DFT-r2SCAN run on Ag at the Σ13 (510)[001] STGB in fcc Cu, Γ = 1/0.98 atoms/nm² (remark: not checked against measurements) finished: surface binding energy of the solute relative to a substitutional site in bulk Cu, negative for binding, for the site inherited from the cleaved boundary = -0.73 eV